Simulation summary

β-TaLi₃O₄ [C2/c], Se_{O} defect (site 4 of 4), substituted fraction x = 1/16 by MACE-MPA-0 (machine-learned potential) => energy of substitution 5.34 eV